Compound  Space group  Case  Method  Result  observed
AgAlSO5  C2/c  -  PBEsol  formation energy -1.60 eV per atom  -
Sn3S5Te  P31m  -  r2SCAN+rVV10  computed smallest direct gap 1.414 eV  -
Al2B3P4Sb  R3m  -  r²SCAN  formation energy -0.19 eV per atom  -
Ca4Mg  I4/m  -  PET-OMAD-S (machine-learned potential)  shear modulus (Hill average) 10.69 GPa; Young's modulus (Hill average) 27.20 GPa; elastic constant C11 34.56 GPa; elastic constant C12 12.12 GPa; elastic constant C13 14.56 GPa; elastic constant C33 28.31 GPa  -
VRu5  Cmmm  -  HISS  computed band gap 0.00 eV  -
Sn3PtS6Se2  P3m1  uniaxially strained by -1.2% along [11-20]  PET-OMat-S+D3(BJ) (machine-learned potential)  lowest optical phonon at the zone centre (negative if imaginary) 17.02 cm⁻¹  -
CuAu-type copper indium disulfide  -  -  HSE06  computed smallest direct gap 1.159 eV  CuInS2 (chalcopyrite, I-42d): band gap 1.5 eV (298 K)
LaPtCu4  P-6m2  on the lattice of SrPtCu4  PBEsol  density of states within about 0.2 eV of the Fermi level 0.482 states/eV per atom; Drude plasma energy (mean over directions) 4.226 eV; Drude plasma energy (in the basal plane) 3.514 eV; Drude plasma energy (along c) 5.375 eV; resistivity times mean free path, ρλ (mean over directions) 14.46 10⁻¹⁶ Ω m²; resistivity times mean free path, ρλ (in the basal plane) 18.69 10⁻¹⁶ Ω m²  -
MgNiSi  P4/nmm  -  OFR2  formation energy -0.39 eV per atom  -
In2Al3As5  I-4m2  -  HSE06  computed band gap 1.73 eV  -
Cd4S3Se  Amm2  -  HSE06  computed band gap 1.82 eV  -
Be6TeO5  P31m  -  PBEsol  mean electron effective mass 0.65 electron masses  -